Computed values

| crystal | space group | case | theory | remark | eigenvalue of the ¹³⁹La hyperfine interaction tensor with the smallest absolute value [MHz] | middle eigenvalue of the ¹³⁹La hyperfine interaction tensor (ordered by absolute value) [MHz] | largest-magnitude principal value of the ¹³⁹La hyperfine tensor [MHz] |
|---|---|---|---|---|---|---|---|
| hexagonal La2O3 | No. 164 | Zr_La–F_O pair, charge +1, spin 1/2, on the O site with 6 La at a mean 2.73 Å, about C1 symmetry, nucleus: La with 6 O at 2.32 to 2.66 Å and 1 F at 2.76 Å, 4.08 Å from the atom with the most spin | HSE06 hybrid DFT | hardly checked against measurements for such a metal; the isotropic part lacks core polarization | 11.6 | 11.8 | 14.2 |